Calculated properties

At the PBEsol+SOC level, rhombohedral YMn3Al3GaO12 in R-3, #148 (spins parallel) shows a magnetic moment of 0.6 Bohr magnetons per atom.
According to OFR2, tetragonal HfFeNi6 in P4/mmm, #123 (+1% uniaxial strain along [001]) has a magnetic moment of 0.6 Bohr magnetons per atom.
According to AM05, cubic TiMnCoGa in F-43m, #216 (-0.8% biaxial strain in the (001) plane) has a magnetic moment of 0.0 Bohr magnetons per atom.
At the MS-PBEl level, rhombohedral GdNi4Ga2Al in R-3m, #166 shows a magnetic moment of 0.9 Bohr magnetons per atom.
According to rev-vdW-DF2, tetragonal MnRuSe2 in P-4m2, #115 has a magnetic moment of 0.5 Bohr magnetons per atom.
According to r2SCAN, CrNi7 in P4/mmm has a magnetic moment of 0.8 Bohr magnetons per atom.
According to PBEsol, orthorhombic Na2FeBr4 in Cmmm, #65 (spins 120° spiral) has a magnetic moment of 0.0 Bohr magnetons per atom.
At the r2SCAN-L level, Ta2TiVO8 in Cmmm shows a magnetic moment of 0.2 Bohr magnetons per atom.
At the LDA level, tetragonal MnFeNi4Ga2 in P4/mmm, #123 shows a magnetic moment of 0.9 Bohr magnetons per atom.
At the r2SCAN+D3(BJ) level, orthorhombic C6H15Cl3CuN2O in Pna21, #33 (at 0.5 GPa) shows a magnetic moment of 0.0 Bohr magnetons per atom.
According to revTPSS, orthorhombic MoPO4 in Cmcm, #63 (at 15 GPa) (remark: not the ground state) has a magnetic moment of 0.5 Bohr magnetons per atom.
According to HSE06, tetragonal YCoC in P42/mmc, #131 has a magnetic moment of 0.6 Bohr magnetons per atom.